{"compound": "amorphous multicomponent oxide with In, Ga and Zn cations in a mole ratio of 3:2:1", "system": "In atom (bonded to 6 O; 3.41 Å from the defect) at interstitial H (charge +1; as a hydroxyl; nearest metals Ga at 2.4 Å, In at 2.6 Å, Ga at 2.7 Å, Ga at 3.1 Å and Ga at 3.2 Å)", "method": "HSE06 on r²SCAN geometries", "remark": "such values missed their lab check, which had only other elements; a learned potential made the glass; includes a lasting rearrangement of the glass", "quadrupole coupling C_Q of ¹¹⁵In [MHz]": 253}
{"compound": "gas-phase dissociative electron attachment e⁻ + Pt(vtms)(CO)2 → Pt(CO)2⁻ + SiMe3(vinyl)", "system": "vtms: vinyltrimethylsilane", "method": "PBE0-D3(BJ)//ωB97X-D3(BJ)", "remark": "not checked against measurements", "thermochemical threshold energy at 0 K [eV]": 0.34}
{"compound": "amorphous Hf2Si2O5N2", "system": "one H2O molecule", "method": "transition-state theory on PBE0-D3(BJ) on r²SCAN+rVV10 geometries", "remark": "not checked against measurements; a learned potential made the glass; for the intact gas, which may also react with the glass; may be too low, as a cell with no path isn't counted; uncertain by an order of magnitude or more; a real film may be far more permeable; in some cells the gas reacts beyond the saddle, or a lower path may be missing", "log10 of the permeability in mol/(m s Pa) (dilute gas, 200 °C, median over 4 cells)": -37.4, "log10 of the permeability in mol/(m s Pa) (dilute gas, 400 °C, median over 4 cells)": -31.2, "log10 of the permeability in mol/(m s Pa) (dilute gas, 900 °C, median over 4 cells)": -24.7}
{"compound": "zincblende GaAs", "space_group": "F-43m", "system": "defect pair of Li in an interstitial position and Mg incorporated on the Ga sublattice, charge 0, C2v symmetry, local vibrational mode: the 3rd highest of 6", "method": "DFT (r2SCAN)", "share of the mode's kinetic energy (on the defect's Li)": 0.82, "share of the mode's kinetic energy (on an As 2.52 Å from the defect's Li)": 0.04, "share of the mode's kinetic energy (on an As 2.51 Å from the defect's Li)": 0.04, "share of the mode's kinetic energy (on the defect's Mg)": 0.04, "angle of the motion from a ⟨110⟩ direction (for the defect's Li) [degrees]": 2}